Q: What does HSE06-D3(BJ)//r2SCAN+rVV10 give for the etch step (*O)3Si(OH) + SF4(g) → (*O)3SiF + SF3(OH)(g) (SF4 replacing OH) on hydroxylated α-cristobalite SiO₂(101) with 4.9 single silanols per nm² (cell area 1.63 nm²) (remark: r2SCAN+rVV10 missed its lab check on barriers)?
A: The reaction barrier with respect to the adsorbed reactant is 1.04 eV, the energy of the TS referenced to the separated reactants is 0.60 eV, the reverse barrier height referenced to the adsorbed products is 1.11 eV and the overall barrier height with desorption, max(Ej − Ei) for state j after state i is 1.04 eV.

Q: What does DFT (r2SCAN) give for an O atom (bonded to 1 In, 1 Ga and 1 Zn; 2.63 Å from the defect) at interstitial H (charge -1; as H on metal; nearest metals Ga at 1.8 Å, In at 2.0 Å, Zn at 2.3 Å, Ga at 2.9 Å and In at 3.2 Å) in amorphous InGaZnO4 (remark: such values missed their lab check; a learned potential made the glass; usually not the lowest form at this charge; includes a lasting rearrangement of the glass)?
A: The NQCC C_Q for ¹⁷O is 5.33 MHz and the electric field gradient asymmetry parameter is 0.35.

Task: estimate the RPBE//rev-vdW-DF2 result for the reaction Ru(Me-amd)2(CO)2(g) → Ru(s) + 2 CH3NC(CH3)NCH2(g) + 2 CO(g) + H2(g) (Me-amd: N,N'-dimethylacetamidinate) (remark: this method missed its lab check, putting depositions too far uphill).
Answer: ΔE_elec of reaction 3.76 eV, ΔG_rxn (200 °C, each gas at 1 bar) 0.52 eV, ΔG_rxn (300 °C, each gas at 1 bar) -0.05 eV and ΔG_rxn (400 °C, each gas at 1 bar) -0.63 eV

Task: estimate the r2SCAN+rVV10//rev-vdW-DF2 result for CH₂CH adsorbed on the Mo(321) surface (remark: the same calculation in rev-vdW-DF2 missed its lab check; some starts fell apart, so it may be short-lived).
Answer: formation energy relative to CH₄(g) and H₂(g) 0.87 eV

Task: estimate the HSE06 + Boltzmann transport with a constant relaxation time result for rhombohedral MgZr₂ (space group R3̄m, #166) (r²SCAN geometry) (remark: the same calculation in r2SCAN missed its lab check on Hall coefficients for a constant mean free path; the mean Hall coefficient's sign depends on the scattering that is assumed; so anisotropic that a polycrystal's value can lie far from the mean).
Answer: 295 K ordinary Hall coeff. (low field, B along a, − for electrons, + for holes) -6.90 ×10⁻¹⁰ m³/C, low-field ordinary Hall coeff. (295 K, B ∥ c, n-type negative) -5.03 ×10⁻¹⁰ m³/C and directional mean of the ordinary Hall coefficient for ωcτ ≪ 1 at 295 K (RH < 0 for electrons) -6.28 ×10⁻¹⁰ m³/C

Q: What does PBEsol + Boltzmann transport with a constant mean free path give for hexagonal HfCuGa (space group P6₃/mmc, #194) (r²SCAN geometry) (remark: the same calculation in r2SCAN missed its lab check; the lattice has imaginary phonons at 295 K in one or more functionals)?
A: The 1/(e·abs(mean RH)) at 295 K is 3.02 ×10²² cm⁻³ and the 295 K Hall mobility per nm of MFP is 2.02 cm² V⁻¹ s⁻¹.

Task: estimate the DFT (r2SCAN) result for wurtzite GaN co-doped with Mg (8.33% of cation sites) and Zr (8.33% of cation sites) (stress-free, one Ga₄₀Mg₄Zr₄N₄₈ SQS, homogeneous ferroelectric reversal along the path through the layered-hexagonal nonpolar reference) (remark: the same calculation in r2SCAN+rVV10 missed its lab check; real films switch at far lower fields).
Answer: forward intrinsic coercive field (maximum-slope estimate from the switching path) 31.2 MV/cm and intrinsic coercive field for backward switching, from the steepest slope of the energy path 29.5 MV/cm

Q: What does DFT (r2SCAN) give for Ti on Hf's site in monoclinic HfO2 (space group P21/c) (net spin 0 μB at charge 0 and 1 μB at charge -1) (remark: such energies were too low in their lab check)?
A: The vertical emission energy for radiative capture of an electron by the defect in charge state 0 is 0.37 eV and the E_abs for electron photoemission to the conduction band from q = -1 (vertical) is 2.17 eV.

Task: estimate the DFT-PBEsol result for the band of the wag of BH2 bonded to Ge and Si (mixed with the bend of SiH bonded to B and two Si; the higher in wavenumber of 2 such; one mode per cell) at the reacting site after the step BH3(g) → BH2* + H* (at the two atoms of one dimer (bare Si and bare Ge)) on Si(001)-(2×1) surface terminated with hydrogen except at the reaction site (simulation cell of 2.4 nm²) (remark: not checked against measurements; the product may have lower forms).
Answer: surface-normal component of the infrared intensity per cell 3.2 km/mol

Q: What does CCSD(T)//PBE0-D3(BJ) give for the gas-phase reaction AuMe(PH3) → AuMe + PH3?
A: The bond dissociation enthalpy, ΔH_298 is 136.6 kJ mol⁻¹.

Q: What does r2SCAN on r2SCAN+rVV10 geometries give for the reaction P-O + HF → P-F + H-O of one molecule with one P-O bond in phosphosilicate glass with one P to eight Si (modelled as Si32P4O74) (at one 1.55 Å bond picked as typical, with the attacked P bonded to 4 O, and the leaving O to 1 P and 1 Si at an angle of 147° to the bond) (remark: the same calculation in r2SCAN+rVV10 missed its lab check on reaction energies; the glass is a bond-switching model)?
A: The ΔrE relative to the infinitely separated molecule and glass, negative if exoergic is 0.01 eV.